CsNb4O10 (P-1) by DFT (r2SCAN) → weighted surface energy γ̄ (Wulff shape) 0.32 J/m2, surface area fraction of the dominant form on the equilibrium crystal shape 65 %, flatness of the minimum-surface-energy crystal shape 3.77, equilibrium crystal shape (ECS) elongation 1.03, sphericity of the Wulff shape 0.67, 5 nm particle formation energy -2.758 eV atom⁻¹
KMo3Te3 (P63/m) by r2SCAN+rVV10 → weighted surface energy γ̄ (Wulff shape) 0.38 J/m2, flatness of the minimum-surface-energy crystal shape 1, equilibrium crystal shape (ECS) elongation 3.44, sphericity of the Wulff shape 0.78, 5 nm particle formation energy -0.478 eV atom⁻¹
Ba$_4$AgPd$_2$O$_6$Br$_2$ (#139) by r2SCAN+rVV10 → weighted surface energy γ̄ (Wulff shape) 0.45 J/m2, surface area fraction of the dominant form on the equilibrium crystal shape 68 %, flatness of the minimum-surface-energy crystal shape 4.44, equilibrium crystal shape (ECS) elongation 1, 5 nm particle formation energy -1.836 eV atom⁻¹
Cs2InGaF6 (Fm-3m) by DFT (r2SCAN) → weighted surface energy γ̄ (Wulff shape) 0.16 J/m2, surface area fraction of the dominant form on the equilibrium crystal shape 100 %, flatness of the minimum-surface-energy crystal shape 1, equilibrium crystal shape (ECS) elongation 1
HfZrGeO$_6$ (#150) by DFT (r2SCAN) → weighted surface energy γ̄ (Wulff shape) 1.42 J/m2, surface area fraction of the dominant form on the equilibrium crystal shape 64 %, flatness of the minimum-surface-energy crystal shape 1.01, equilibrium crystal shape (ECS) elongation 1, sphericity of the Wulff shape 0.95, 5 nm particle formation energy -2.952 eV atom⁻¹
NaZn$_4$Ga (#187) by r2SCAN+rVV10 → weighted surface energy γ̄ (Wulff shape) 0.84 J/m2, surface area fraction of the dominant form on the equilibrium crystal shape 48 %, flatness of the minimum-surface-energy crystal shape 1, equilibrium crystal shape (ECS) elongation 1.24, sphericity of the Wulff shape 0.95, 5 nm particle formation energy 0.080 eV atom⁻¹
Zr$_2$BeGe$_3$Se (#129) by DFT (r2SCAN) → weighted surface energy γ̄ (Wulff shape) 0.67 J/m2, surface area fraction of the dominant form on the equilibrium crystal shape 63 %, flatness of the minimum-surface-energy crystal shape 3.69, equilibrium crystal shape (ECS) elongation 1, sphericity of the Wulff shape 0.71, 5 nm particle formation energy -0.646 eV atom⁻¹
CsK$_5$Mg$_6$F$_{18}$ (#63) by r2SCAN+rVV10 → weighted surface energy γ̄ (Wulff shape) 0.35 J/m2, surface area fraction of the dominant form on the equilibrium crystal shape 64 %, flatness of the minimum-surface-energy crystal shape 3.6, equilibrium crystal shape (ECS) elongation 1.01, sphericity of the Wulff shape 0.66, 5 nm particle formation energy -3.550 eV atom⁻¹
Ca$_2$LaN$_2$ (#164) by r2SCAN+rVV10 → weighted surface energy γ̄ (Wulff shape) 0.68 J/m2, flatness of the minimum-surface-energy crystal shape 1.46, equilibrium crystal shape (ECS) elongation 1, 5 nm particle formation energy -1.044 eV atom⁻¹
Hf2ZnGeSi2Se (P4/nmm) by DFT (r2SCAN) → weighted surface energy γ̄ (Wulff shape) 0.61 J/m2, surface area fraction of the dominant form on the equilibrium crystal shape 66 %, flatness of the minimum-surface-energy crystal shape 4.44, equilibrium crystal shape (ECS) elongation 1, sphericity of the Wulff shape 0.66, 5 nm particle formation energy -0.552 eV atom⁻¹
CsSe$_4$S$_5$ (#2) by r2SCAN+rVV10 → weighted surface energy γ̄ (Wulff shape) 0.16 J/m2, surface area fraction of the dominant form on the equilibrium crystal shape 22 %, flatness of the minimum-surface-energy crystal shape 1.11, equilibrium crystal shape (ECS) elongation 1.24, sphericity of the Wulff shape 0.90, 5 nm particle formation energy -0.154 eV atom⁻¹
ScTi$_4$N$_4$ (#87), face: (0 0 1) by DFT (r2SCAN) → weighted surface energy γ̄ (Wulff shape) 1.61 J/m2, surface area fraction of the dominant form on the equilibrium crystal shape 64 %, flatness of the minimum-surface-energy crystal shape 1.02, equilibrium crystal shape (ECS) elongation 1, sphericity of the Wulff shape 0.81, 5 nm particle formation energy -1.660 eV atom⁻¹